formula & symmetry & system & theory & remark & conduction band minimum below the vacuum level [eV] \\
\hline
Zn3Se2Te & I-4m2 & (100) surface, 6.1 Å film & N12 & - & 3.4 \\
ZnHg$_2$STe$_2$ & #156 & (11$\bar{2}$0) slab, d$_{slab}$ = 6.5 Å & TASK & - & 3.8 \\
Cu$_2$GeS$_2$Se & #44 & (0 1 0) slab, d$_{slab}$ = 16.8 Å & r2SCAN & - & 4.6 \\
AlScN$_2$ & #156 & (11$\bar{2}$0) slab, d$_{slab}$ = 8.3 Å & LDA & - & 2.5 \\
dicalcium silicate & #15 & (0 1 0) slab, d$_{slab}$ = 11.0 Å & HISS & - & 2.1 \\
NbFrF$_6$ & #148 & (11$\bar{2}$0) slab, d$_{slab}$ = 8.1 Å & TM & - & 3.8 \\
La$_3$NPBi & #11 & (0 1 0) slab, d$_{slab}$ = 8.6 Å & WC & - & 2.1 \\
CaZnPH & P63mc & (11-20) surface, 7.9 Å film & r2SCAN+rVV10 & - & 2.6 \\
CuMnBiSe3 & P21/m & (010) surface, 3.9 Å film & r2SCAN & not the ground state & 4.2 \\
lead iodide & #156 & 2D sheet, 3-layer slab & LDA & - & 4.2 \\
Sn3Se4 & C2/m & (110) surface, 7.6 Å film & HSE06 & - & 4.4 \\
EuMoO4 & I41/a & (001) surface, 8.6 Å film & HSE06 & - & 3.8 \\
CdSr$_2$TeO$_6$ & #12 & (0 1 0) slab, d$_{slab}$ = 5.7 Å & HSE06 & - & 4.0 \\
BiNa$_2$Rb & #59 & (1 0 0) slab, d$_{slab}$ = 10.9 Å & r2SCAN & - & 2.8 \\
FeYF$_6$ & #12 & (1 0 0) slab, d$_{slab}$ = 7.9 Å & HISS & - & 7.6 \\
ZrTi2SnSe8 & - & neutral Ti vacancy in a sheet, 24-atom cell & HSE06 & - & 5.4 \\
Mo$_5$S$_7$SeTe$_2$ & #8 & 2D sheet, 2-layer slab & rVV10 & doubtful & 4.4 \\
GaInYN$_3$ & #4 & (1 0 0) slab, d$_{slab}$ = 10.6 Å & r2SCAN & - & 4.3 \\
CdLiCsO$_2$ & #2 & (0 1 0) slab, d$_{slab}$ = 11.2 Å & r2SCAN & - & 2.0 \\
BaCdOS & P63mc & (11-20) surface, 10.4 Å film & r2SCAN+D3(BJ) & - & 2.3 \\
yttrium bromide & #148 & 2D sheet, 2-layer slab & HISS & - & 3.0 \\
AlCdAsSe & #160 & (11$\bar{2}$0) slab, d$_{slab}$ = 8.2 Å & HSE06 & - & 3.6 \\
SnZnIrSr & #160 & (11$\bar{2}$0) slab, d$_{slab}$ = 8.8 Å & HSE06 & doubtful & 3.7 \\
RhSbS3 & P21/m & sheet, 3 layers & mTASK & - & 4.4 \\
V$_2$ZrHfS$_8$ & #12 & 2D sheet, 2-layer slab & HSE06+D3(BJ) & - & 5.7 \\
BiSrCs & #129 & (1 0 0) slab, d$_{slab}$ = 11.4 Å & HSE06 & - & 2.1 \\
Sn$_3$Ge$_2$Si & #8 & (0 1 0) slab, H-terminated 8.6 Å slab & HSE06 & doubtful: this k-mesh is coarse for a metal & 3.3 \\
NaN3 & R-3m & (10-10) surface, 7.4 Å film & rev-vdW-DF2 & - & 3.1 \\
PdY$_2$As$_2$ & #186 & (11$\bar{2}$0) slab, d$_{slab}$ = 8.5 Å & r2SCAN & - & 3.5 \\
Ag$_2$SrTe$_2$ & #164 & (10$\bar{1}$1) slab, d$_{slab}$ = 3.5 Å & HSE06 & - & 2.8 \\
TlNa$_2$PS$_4$ & #121 & (1 0 0) slab, d$_{slab}$ = 14.1 Å & r2SCAN & - & 3.1 \\
CuNiSbS3 & P212121 & (010) surface, 3.7 Å film & r2SCAN & - & 5.1 \\